Sr3YScAs4 (Pnma); r2SCAN meta-GGA; E_form -1.5 eV/atom
Au2IrO5Pt2 (Pmn21), no spin; r2SCAN meta-GGA; ρ_calc 14.01 g/cm^3; cohesion energy 4.41 eV/atom; Fermi-level density of states 0.297 per eV per atom
PbZrO3 (R3c); r2SCAN meta-GGA; ρ_calc 7.89 g/cm^3; signed distance to the hull of all other phases (positive above) 33 meV/atom; cohesion energy 6.12 eV/atom; vs measured: PbZrO3 (Pbam): density 8.3 g/cm³
AsScTe (Pnma); r2SCAN+rVV10; bulk modulus K 77 GPa